First-principles data

| formula | system | theory | remark | result |
|---|---|---|---|---|
| the reaction N2H4* → 2 NH2* on Mo(110) precovered with 12.5 NH per nm² | 1.12 nm² cell | harmonic transition-state theory on RPBE//rev-vdW-DF2 | the barrier may be too high, as the path starts above the reactants' lowest state | log10 kb (s⁻¹ per site, unit coverages) at 300 °C -16.4; common logarithm of the reaction probability per surface collision from the gas phase at 300 °C, layer blocking not included -17.7 |
| Br loss from SiH2Br* to give SiH2* and Br* on the Si-terminated (10-11) facet of hexagonal-phase MoSi2 | - | harmonic transition-state theory on rev-vdW-DF2 | this method missed its lab check on barriers; the surface itself rearranges | log10 kb (s⁻¹ per site, unit coverages) at 300 °C 6.2 |